formula & space group & case & functional & remark & result \\
\hline
A15 trimolybdenum silicide(110) slab & Pm-3n & - & r²SCAN+rVV10 & - & surface energy 3.10 J/m² \\
Ga27As26N & P1 & - & HSE06 & - & energy of formation -0.42 eV per atom \\
BiIn17Mo3O36 & P1 & - & HSE06 & - & calculated band gap with spin-orbit coupling 2.68 eV; density 7.07 g/cm³; energy above competing phases 50 meV/atom \\
sodium thallide(110) slab & Fd-3m & - & r2SCAN & - & surface energy 0.35 J/m² \\
Co3Ni8 & C2/m & - & r2SCAN & - & net moment 1.03 μB per atom \\
Li4GaTiSi2O8(PO4) & Cc & - & r2SCAN & - & density 3.17 g/cm³; energy above competing phases 109 meV/atom; cohesive energy 5.54 eV/atom \\
α-Ta2C & P-3m1 & (01-12) surface & PBEsol & - & surface energy 3.23 J/m² \\
Sc17RuMo3O36 & P1 & - & r2SCAN & - & energy of formation -3.35 eV per atom \\
CdSb4Se7 & C2/m & - & r²SCAN+rVV10 & - & volume 27.2 Å³ per atom \\
orthorhombic barium indate(010) slab & - & - & r2SCAN & - & surface energy 1.01 J/m² \\
NdCo4Ga & P6/mmm & - & r2SCAN & - & density 8.35 g/cm³; energy above competing phases 64 meV/atom; states at Fermi level 0.66 per eV per atom \\
C6H8N4S & P21/c & - & r²SCAN+rVV10 & - & energy of formation -0.11 eV per atom \\
MgZn3Se4 & Pmn21 & - & r²SCAN+rVV10 & - & volume 23.3 Å³ per atom \\
Ag26HgF27(110) slab & Fm-3m & - & r2SCAN & - & surface energy 0.49 J/m² \\
Ag16CuHg7Si8O32 & P2 & - & r2SCAN & - & shear modulus 20 GPa; Young's modulus 55 GPa \\
Li2CaAg(101) slab & Pnna & - & r2SCAN & - & work function 2.78 eV \\
La3YO6 & Ia-3 & - & r²SCAN, averaged at 300 K, over all directions & - & mean hole mass 1.95 mₑ \\
Sc5Ru19P12 & P-62m & - & r2SCAN & - & bulk modulus 231 GPa \\
gunningite (ZnSO4·H2O) & - & - & r²SCAN+rVV10 & - & calculated band gap 5.26 eV \\
Cd3UO6 & P21/c & - & HSE06 & - & calculated band gap 3.58 eV \\
Ta3Mo(114) slab & Immm & - & r2SCAN & - & work function 4.10 eV \\
KCuHfS3(010) slab & Cmcm & - & r²SCAN+rVV10 & - & surface energy 0.46 J/m² \\
niobium digermanide(0001) slab & P6222 & slab: large & RPBE & - & adsorption energy of H by RPBE 0.02 eV; adsorption energy of N by RPBE -0.07 eV; adsorption energy of H less that of N by RPBE 0.086 eV \\
InNb3O9 & Cc & - & r2SCAN & - & calculated band gap 2.81 eV \\
Au2Cd3(02-21) slab & P-3m1 & - & r2SCAN & perhaps lowered by a distortion & surface energy 0.74 J/m² \\
Bi4O4Se3 & Amm2 & - & HSE06 & - & net moment 0.00 μB per atom \\
Sr3BiN & Pm-3m & - & r²SCAN+rVV10 & - & net moment 0.00 μB per atom \\
Ge5TeSe4 & R3m & - & r²SCAN+rVV10 & - & bulk modulus 39 GPa \\
Cu3GaO6 & C2/m & - & r2SCAN & - & volume 11.1 Å³ per atom \\
KZnInSe3 & Cmcm & - & r2SCAN & - & volume 26.7 Å³ per atom \\
InGeSe3 & P-31m & interstitial C & the study of a defect (r²SCAN+rVV10, against HSE06's band edges) & - & defect's formation energy in mid-gap, under the growth that favours it 3.71 eV; interstitial's formation energy in mid-gap, from its element 3.71 eV \\
Lu2TiO5 & Cmcm & - & r2SCAN & - & energy of formation -3.62 eV per atom \\